Crystal	Space group	Method	net magnetization [μ_B/atom]
Ti2BeSi	Amm2	r2SCAN	0.00